Computed values

We ran transition-state theory on r²SCAN+rVV10 on a single Cu adatom on two layers of pseudomorphic Pd on W(110) (remark: not checked against measurements; the added element's arrangement is assumed) and found that its surface-diffusion hop rate per path, lowest-barrier direction, 25 °C is 14000 s⁻¹, its surface-diffusion hop rate per path, lowest-barrier direction, 100 °C is 670000 s⁻¹, its surface-diffusion hop rate per path, lowest-barrier direction, 250 °C is 5.7e+07 s⁻¹ and its surface-diffusion hop rate per path, lowest-barrier direction, 400 °C is 6.7e+08 s⁻¹.
We ran binary-encounter-Bethe (BEB) theory on Hartree-Fock orbitals with an ωB97M-V threshold on gaseous InMe2(OiPr) (name: isopropoxodimethylindium) (remark: not checked against measurements) and found that its maximum total electron-impact ionization cross section is 19.5 Å² and its energy of the electron-impact ionisation cross-section maximum is 78 eV.